DFT results

Within HSE12s, the (100) facet of K$_{2}$NaNbO$_{4}$ [I$\bar{4}$, No. 82] (14.3 Å film) is found to have an IP of 6.80 eV. A neutral Si-on-C antisite (site 1 of 6) in Ta2NbSi3C6 [P3m1] (36-atom cell) was studied in r²SCAN+SOC, where its D(E) averaged from about 0.4 eV below to about 0.4 eV above E$_{F}$ equals 0.206 states/eV per atom. Zn substituting for Fe in B2 CoFe [Pm-3m] (1 in 16) was studied in DFT-PBEsol, where its D(E) averaged from about 0.4 eV below to about 0.4 eV above E$_{F}$ equals 0.778 states/eV per atom, its spin polarisation in the vicinity of the Fermi level equals -58.66 %, its net magnetic moment of the simulation cell (spin only) equals 68.31 Bohr magnetons and its maximum site-projected spin moment equals 2.793 Bohr magnetons. Ti$_{2}$PdSi$_{2}$ [P4/mbm, No. 127] was studied in DFT (LDA), where its D(E) averaged from about 0.4 eV below to about 0.4 eV above E$_{F}$ equals 0.583 states/eV per atom. Within LDA+U, a 2D form of orthorhombic CuGeO$_{3}$ (2 layers) (remark: not the ground state) is found to have a magnetization M of 0.20 μB/atom. Zn substituting for Mg in BaMgF4 [Cmc21] (1 in 4) was studied in MS-PBEl (remark: doubtful: it includes the strain energy of another functional's geometry), where its energy of substitution equals 3.85 eV. The (11$\bar{2}$0) facet of InGa$_{3}$P$_{3}$Sb [P3m1, No. 156] (8.1 Å film) was studied in DFT (r2SCAN), where its average distance from each atom to its closest neighbor equals 2.389 Å, its height difference between the highest and lowest nuclei in the film equals 7.130 Å and its minimum interatomic distance equals 2.286 Å. The (11$\bar{2}$0) facet of ScPo [P6$_{3}$/mmc, No. 194] (4.0 Å film) was studied in BEEF-vdW, where its work function φ equals 3.88 eV. Within PET-OMat-S (machine-learned potential), Pd$_{6}$Ge$_{2}$S [P$\bar{6}$2m, No. 189] is found to have a C44 of 58.62 GPa, a ν$_{H}$ of 0.405, a polycrystalline longitudinal sound velocity of 4.250 km s⁻¹, a shear sound speed (polycrystalline) of 1.696 km s⁻¹ and a θ$_{D}$^el of 230.6 K. Within hybrid DFT (HSE06), Ni$_{5}$Cu$_{2}$ [C2/m, No. 12] is found to have a magnetization M of 0.66 μB/atom. Within PET-MAD-S 1.6 (machine-learned potential), La$_{5}$In$_{3}$ [I4/mcm, No. 140] is found to have a volume of 32.3 Å³ per atom. Within DFT (LDA), the (100) facet of MgRuGa [Amm2, No. 38] (14.7 Å film) (remark: doubtful: it includes the strain energy of another functional's geometry) is found to have a surface energy of 1.50 J/m^2. The (110) surface of AuAg [Pmma] (12.2 Å film) was studied in hybrid DFT (HSE06), where its D(E) averaged from about 0.2 eV below to about 0.2 eV above E$_{F}$ equals 0.247 states/eV per atom. Within rVV10, a 2D form of MnSnS$_{4}$ [P2/m, No. 10] (2 layers) is found to have a D(E) averaged from about 0.2 eV below to about 0.2 eV above E$_{F}$ of 0.198 states/eV per atom, a spin polarisation in the vicinity of the Fermi level of 27.38 % and a maximum site-projected spin moment of 2.869 Bohr magnetons. Within DFT (r2SCAN), ScPtZn [P$\bar{6}$2m, No. 189] is found to have a computed bandgap of 0.00 eV. A gold dopant on a palladium site in Mg$_{2}$YPd [Cmcm, No. 63] (1 in 6) was studied in DFT (LDA), where its D(E) averaged from about 0.4 eV below to about 0.4 eV above E$_{F}$ equals 0.584 states/eV per atom.